Simulation summary

r2SCAN predicts that In₂Sn₃S₇ (P2₁/m) has a K of 39 GPa, a modulus of rigidity of 24 GPa and a Young's modulus of 59 GPa.